scheelite SrWO4 (I4_1/a) | PET-OMAD-S (machine-learned potential) | atomic volume: 14 Å³/atom
CsLaS2 (R-3m) | PBEsol | bulk elastic modulus: 41 GPa